First-principles data

| crystal | case | functional | remark | bare-substrate work function [eV] |
|---|---|---|---|---|
| bare Cu(111) | ordered monolayer of the phosphonic acid C12H27O3P (R-PO(OH)2 → RPO3H* + ½ H2, R = dodecyl), 3.64 molecules per nm², 1 per cell | optB88-vdW on rev-vdW-DF2 geometries | not checked against measurements; noisy by about 0.05 eV | 5.08 |
| bare Ru(0001) | ordered monolayer of the carboxylic acid C5H10O2 (R-COOH → RCOO* + ½ H2, R = butyl), 3.97 molecules per nm², 1 per cell | optB88-vdW on rev-vdW-DF2 geometries | not checked against measurements; noisy by about 0.05 eV | 5.32 |
| pristine (110) facet of W | ordered monolayer of the carboxylic acid C3H6O2 (R-COOH → RCOO* + ½ H2, R = ethyl), 3.54 molecules per nm², 1 per cell | optB88-vdW on rev-vdW-DF2 geometries | not checked against measurements; noisy by about 0.05 eV | 5.05 |
| pristine (111) facet of Ag | ordered monolayer of the thiol C10H5F17S (R-SH → RS* + ½ H2, R = 1H,1H,2H,2H-perfluorodecyl), 2.78 molecules per nm², 1 per cell | r2SCAN+rVV10 on rev-vdW-DF2 geometries | not checked against measurements | 4.53 |
| pristine (0001) facet of Co | ordered monolayer of the phosphonic acid C11H25O4P (R-PO(OH)2 → RPO3H* + ½ H2, R = 11-hydroxyundecyl), 3.17 molecules per nm², 1 per cell | optB88-vdW on rev-vdW-DF2 geometries | not checked against measurements; noisy by about 0.05 eV | 5.24 |
| pristine (111) facet of Au | ordered monolayer of the alkyne C20H38 (R-C≡CH → RCC* + ½ H2, R = octadecyl), 4.58 molecules per nm², 1 per cell | optB88-vdW on rev-vdW-DF2 geometries | not checked against measurements; noisy by about 0.05 eV; without the herringbone reconstruction | 5.46 |
| pristine (111) facet of Ir | ordered monolayer of the thiol C8H18S (R-SH → RS* + ½ H2, R = octyl), 5.24 molecules per nm², 1 per cell | optB88-vdW on rev-vdW-DF2 geometries | not checked against measurements; noisy by about 0.05 eV | 5.77 |
| bare TiN(100) surface | ordered monolayer of the phosphonic acid C12H27O3P (R-PO(OH)2 → RPO3* + H2, R = dodecyl), 4.48 molecules per nm², 2 per cell | optB88-vdW on rev-vdW-DF2 geometries | not checked against measurements; noisy by about 0.05 eV | 3.19 |
| pristine (110) facet of Mo | ordered monolayer of the thiol C12H26S (R-SH → RS* + ½ H2, R = dodecyl), 4.09 molecules per nm², 2 per cell | optB88-vdW on rev-vdW-DF2 geometries | not checked against measurements; noisy by about 0.05 eV | 4.86 |
| pristine (110) facet of Ta | ordered monolayer of the phosphonic acid C8H19O3P (R-PO(OH)2 → RPO3H* + ½ H2, R = octyl), 5.21 molecules per nm², 2 per cell | optB88-vdW on rev-vdW-DF2 geometries | not checked against measurements; noisy by about 0.05 eV | 4.99 |